DFT results

rVV10 predicts that rhombohedral Sn2Se3 (space group R-3m) has a formation energy from the elements of -0.3 eV per atom.
GGA-PBEsol predicts that tetragonal Ni2PtRuGe2 (space group P4mm) has a formation energy from the elements of -0.3 eV per atom.
GGA-PBEsol gives tetragonal SnMgKRbTe4 (space group P4_222) a formation energy from the elements of -0.7 eV per atom.
r²SCAN predicts that orthorhombic Fr9SbAs2 (space group Immm) has a formation energy from the elements of -0.3 eV per atom.
BLYP gives Rb2SiH6 (space group Fm-3m) a formation energy from the elements of -0.2 eV per atom.
r²SCAN gives Ir4N (space group Pm-3m) a formation energy from the elements of 0.8 eV per atom.
MS0 gives W3VCrN5 (space group R3m) (remark: not the ground state; doubtful: it includes the strain energy of another functional's geometry) a formation energy from the elements of -0.2 eV per atom.
LAK predicts that orthorhombic RhFeLa2Ge4 (space group Amm2) (remark: doubtful: it includes the strain energy of another functional's geometry) has a formation energy from the elements of -0.5 eV per atom.
rVV10 gives rhombohedral SnNbHfS6 (space group R3) a formation energy from the elements of -1.1 eV per atom.
LDA gives Sr2CoNbO6 (space group Fm-3m) a formation energy from the elements of -2.9 eV per atom.
AM05 predicts that orthorhombic Ni2Co3AgTa2 (space group Cmmm) (remark: doubtful: it includes the strain energy of another functional's geometry) has a formation energy from the elements of -0.1 eV per atom.
SCAN predicts that MnTiCl6 (space group R-3) (remark: doubtful: it includes the strain energy of another functional's geometry) has a formation energy from the elements of -1.7 eV per atom.
MACE-MPA-0 (machine-learned potential) gives monoclinic C12H8AuN5O3 (space group C2) (remark: doubtful: it includes the strain energy of another functional's geometry) a formation energy from the elements of -0.1 eV per atom.
r²SCAN predicts that tetragonal Au2Hf (space group I4/mmm) has a formation energy from the elements of -0.6 eV per atom.
r2SCAN+D3(BJ) predicts that monoclinic C13H10P4O5 (space group C2) has a formation energy from the elements of -0.3 eV per atom.
r²SCAN gives V2CrCo9 (space group P4/mmm) (remark: doubtful: the reference from which the result counts may be unsound) a formation energy from the elements of 0.1 eV per atom.
GGA-PBEsol gives trigonal Bi2PrCd3 (space group P-3m1) a formation energy from the elements of -0.2 eV per atom.
GGA-PBEsol gives orthorhombic Sn2CuPd2Ni (space group Immm) a formation energy from the elements of -0.3 eV per atom.
HSE gives MgLaCu2 (space group Fm-3m) (remark: doubtful: it includes the strain energy of another functional's geometry) a formation energy from the elements of -0.2 eV per atom.
r²SCAN gives hexagonal CdCoSc3 (space group P6_3/mmc) a formation energy from the elements of -0.2 eV per atom.
SevenNet-l3i5+D3(BJ) (machine-learned potential) predicts that tetragonal Pb2Zn3S4Se (space group I-4m2) has a formation energy from the elements of -0.6 eV per atom.
PET-OMat-S (machine-learned potential) gives FePd6Sb (space group P4/mmm) a formation energy from the elements of -0.2 eV per atom.
PET-OMat-S (machine-learned potential) predicts that tetragonal Pd2Ni9Fe (space group P4/mmm) has a formation energy from the elements of 0.0 eV per atom.
RPA@r2SCAN predicts that cubic InCuPtSc (space group F-43m) has a formation energy from the elements of -0.7 eV per atom.